Computed values

compound & symmetry & system & functional & remark & result & expt. \\
\hline
InScO3 & P3m1 & (11-20) surface, 11.8 Å film & r2SCAN & - & electron affinity 2.7 eV & - \\
GaAl2As3 & Imm2 & (010) surface, 6.0 Å film & HSE06@PBE & - & computed smallest direct gap 1.370 eV & - \\
Zn$_5$Se$_2$Te$_3$ & R3m & - & Stillinger-Weber (force field) & without LO-TO splitting & highest zone-center phonon frequency 317 cm-1 & - \\
CdZnP$_2$O$_7$ & C2 & - & MACE-MPA-0+D3(BJ) (machine-learned potential) & - & shear modulus (Hill average) 44.38 GPa; Young's modulus (Hill average) 118.4 GPa; highest zone-centre vibration of the computed cell 1066 cm⁻¹; Poisson's ratio (Hill average) 0.334; longitudinal speed of sound in a polycrystal 6.253 km/s; transverse speed of sound in a polycrystal 3.124 km/s & - \\
Al5P2As3 & Cm & - & PBEsol & - & volume 22 Å³/atom & - \\
NbAs$_2$(100) slab & C2/m & t$_{film}$ = 4.1 Å & revPBE & doubtful: it includes the strain energy of another functional's geometry & surface energy 0.8 J/m2 & - \\
Si3H & - & sheet, with Cl for the outermost H & vdW-DF2 & - & computed smallest direct gap 1.806 eV & - \\
Al$_3$AsN$_2$ & Cmc2$_1$ & - & PBE & - & mean electron effective mass 0.34 m_e & - \\
MgK$_2$H$_2$F$_2$(001) slab & I4/mmm & t$_{film}$ = 6.6 Å & HSE06@PBE & - & computed band gap 4.3 eV & - \\
HfTi2N3 & P-3m1 & (10-10) surface, 8.0 Å film & PBE & - & surface energy 2.5 J/m2 & - \\
Mo(111) slab & - & t$_{film}$ = 5.5 Å & PBE & - & density of states within about 0.2 eV of the Fermi level 1.285 states/eV per atom & - \\
TiNbC2 & R-3m & (10-10) surface, 4.5 Å film & PET-MAD-S 1.6 (machine-learned potential) & - & surface energy 4.1 J/m2 & - \\
VS2 & P-3m1 & sheet, 1 layer & PBE+D3(BJ) & - & cleavage energy 0.6 J/m2 & - \\
Ta(110) slab & Im-3m & t$_{film}$ = 7.0 Å & PBE & - & density of states within about 0.2 eV of the Fermi level 1.371 states/eV per atom & - \\
Y$_2$O$_3$(0001) slab & R-3c & t$_{film}$ = 5.0 Å & LDA & - & computed band gap 2.2 eV & bulk Y2O3 (cubic, Ia-3): band gap 5.6 eV \\
Al$_2$Ga$_2$SbPAs$_2$ & Fmm2 & neutral Ga vacancy, periodic cell with 32 atoms & r2SCAN & doubtful: the moment doesn't fit the electron count, so bands are partly filled on this k-mesh & net spin moment of the cell 0.525 μB; largest spin moment on one atom 0.109 μB & - \\